DFT results

With r2SCAN meta-GGA, we obtain for (111) cleavage with Al replacing Cu atoms at the fracture plane in copper in Fm-3m (Al areal density 6.03 nm⁻², i.e. 1 per 3 in-plane primitive cells, uncharged cell, interlayer spacing 2.06 Å at the cut) (remark: not checked against measurements) a change in work of separation per Al solute atom vs. the undoped crystal, without surface relaxation of -0.25 eV, a σ_max of the rigid traction–separation curve of 21.4 GPa and a relative change in cohesive strength (peak traction) vs. the pure crystal of -3.3 %.